Computed values

GGA-PBEsol predicts that substitutional beryllium in Ir (iridium) (remark: this method missed its lab check) has a V_rel of -3.6 Å^3, a strain derivative of the formation energy under tensile biaxial strain in the (111) plane of 131 meV/% and a strain derivative of the defect formation energy under uniaxial tension along [100] of 38 meV/%.
HSE06-D3//r2SCAN+rVV10 gives trisilylamine adsorbed on bare monoclinic HfO2(-111) (coverage 0.76 per nm², intact) (remark: not checked against measurements; at best metastable, as a reacted form is lower in r2SCAN+rVV10) an adsorbate binding energy Eb (more negative = stronger binding) of -2.20 eV.
r2SCAN on PBEsol geometries gives oxygen atoms inserted at random interstitial positions in CoSi2 (cobalt disilicide) (Fm-3m) (12.1 defects per 100 lattice sites) a density of states at the Fermi level of 0.25 states/(eV atom).
scalar-relativistic PBE0 gives a free pair of neutral nickel and lutetium atoms (lowest electronic state found, relative to the separated-atom limit) (remark: not checked against measurements) a potential energy of interaction with the atoms 1.3 Å apart of 25.97 eV, a potential energy of interaction with the atoms 1.4 Å apart of 14.48 eV, a potential energy of interaction with the atoms 1.5 Å apart of 7.541 eV, a potential energy of interaction with the atoms 1.6 Å apart of 3.392 eV, a potential energy of interaction with the atoms 1.8 Å apart of -0.533 eV and a potential energy of interaction with the atoms 2 Å apart of -1.820 eV.
RPBE//rev-vdW-DF2 gives an adlayer of CH3CH(CH2)CH3 on Al/Ni-terminated NiAl(110) (0.94 nm² cell) (remark: not checked against measurements; the surface itself rearranges; a forced packing, past saturation) an E_f per adsorbate at 6.4 nm⁻² (average, referenced to CH4(g) and H2(g)) of 5.33 eV.
ωB97M-V//ωB97X-D3(BJ) gives the gas-phase ion-pair formation e⁻ + TiCpBr3 → TiBr3⁻ + Cp⁺ + e⁻ (remark: not checked against measurements) an Eth (thermochemical, 0 K) of 8.87 eV.
RPBE + transition-state theory with a kT/h prefactor predicts that a regular Hf-O bond near the interface of HfO2/nitrided SiO2 on Si(001) (1.1 Å into the amorphous SiO2 from interface 2, the first interface of SiO2 with HfO2, total charge 0, reaction: Hf-O + H2 → Hf-H + H-O) (remark: one path at one site in one model; the bonds that change differ from those named; an end point may not be fully relaxed; not checked against measurements) has a lg(kf/s⁻¹), ZPE-corrected, at 125 °C of -21.4, a lg(kf/s⁻¹), ZPE-corrected, at 400 °C of -7.2, a decadic logarithm of the ZPVE-corrected rate constant of the reverse reaction in s⁻¹ at 125 °C of 5.0 and a decadic logarithm of the ZPVE-corrected rate constant of the reverse reaction in s⁻¹ at 400 °C of 8.5.
r2SCAN+rVV10 on rescaled rev-vdW-DF2 geometries predicts that Rh-substituted tetragonal MoSi2(112) (Si-terminated, one Si → Rh, site depth 2.5 Å) (remark: the same calculation in rev-vdW-DF2 missed its lab check on pure metals) has a substitution energy of Rh for Si relative to bulk Rh and bulk Si of 1.72 eV and an energy of segregation from the corresponding site 4.4 Å deep to this site (negative if favorable) of -0.88 eV.